DFT results

1. Co(PF3)* → Co* + PF3* on the Al/Co-terminated (110) surface of CoAl: rev-vdW-DF2 (remark: the saddle has no imaginary mode on a rigid slab; an earlier saddle may be higher; the saddle is mainly another motion than the bond's breaking) stretched Co-F bond length in the TS geometry (bond breaking) 2.19 Å, q_Bader(ads) at the TS -0.52 e, ZPE correction to E_a,fwd 0.00 eV
2. CoF2* dissociation to CoF* + F* at the (0001) surface of cobalt: rev-vdW-DF2 stretched Co-F bond length in the TS geometry (bond breaking) 2.25 Å, magnitude of the imaginary frequency at the transition state in the rigid-slab approximation 123 cm⁻¹, q_Bader(ads) at the TS -0.62 e, ZPE correction to E_a,fwd -0.03 eV